CoRhPd2 [P-6m2]; r²SCAN; magnetic moment: 0.97 μB per atom
CoGa2O5 [R-3m]; r²SCAN+U; formation energy: -1.53 eV per atom
FeScO3 [Cm]; r²SCAN; magnetic moment: 0.00 μB per atom
CoWO3(SeO4) [Pmn21]; r²SCAN+U+rVV10; largest atomic moment: 2.57 μB; magnetisation: 0.00 T; lead of parallel spins over the best other order: -6.3 meV per magnetic atom
FeIn2SiSe6 [P63/mcm]; r²SCAN+rVV10; magnetic moment: 0.00 μB per atom
MnScTiS4 [Imma]; r²SCAN (remark: the magnetic order is undecided); largest atomic moment: 4.12 μB; magnetisation: 0.33 T; size of the spin polarisation at Fermi level: 100 %; lead of parallel spins over the best other order: -19 meV per magnetic atom
DyZr3N2 [R-3m]; r²SCAN; volume: 17.0 Å³ per atom
Lu2CuMnO5 [P-6m2]; r²SCAN+U; calculated band gap: 1.01 eV
Pd2HfTaSe6 [C2/m]; r²SCAN+rVV10; volume: 23.0 Å³ per atom
Y3FeC [Cmcm]; GGA-PBEsol; formation energy: 0.00 eV per atom
K3Ti2NH3OF15 [P1]; G₀W₀@r²SCAN; least direct gap by G0W0 from r2SCAN: 5.97 eV; excess of the least direct gap over the band gap by G0W0 from r2SCAN: 0.02 eV
Co2Mn3SiO10(OH)2 [P2/m]; r²SCAN+rVV10; density: 5.26 g/cm³; energy above competing phases: 57 meV/atom; cohesive energy: 5.05 eV/atom